CaO-doped SiO2 glass (18 mol% CaO) by DFT (r2SCAN) (remark: a learned potential made the glass) => static dielectric constant ε0 5.37
Se48As39Ge13 glass by DFT (r2SCAN) (remark: a learned potential made the glass) => static dielectric constant ε0 10.4
amorphous Si86B14 oxide by DFT (r2SCAN) (remark: a learned potential made the glass) => static dielectric constant ε0 3.67
amorphous Zr56Ta44 oxide by DFT (r2SCAN) (remark: a learned potential made the glass) => static dielectric constant ε0 20.9